Computed values

- LaGe (space group Pnma): r²SCAN (remark: the magnetic order is undecided) largest atomic moment 0.07 μB, magnetisation 0.00 T, size of the spin polarisation at Fermi level 0.00 %, lead of parallel spins over the best other order -3 meV per magnetic atom
- Ra2CuSeO6 (space group I4/mmm): HSE06 largest atomic moment 0.74 μB, magnetisation 0.00 T, lead of parallel spins over the best other order -26 meV per magnetic atom